Compound, Symmetry, Functional, Lowest optical phonon at the zone centre (negative if imaginary) [cm⁻¹]
ordered MgS0.5Te0.5, R3m, MACE-MPA-0 (machine-learned potential), 30.35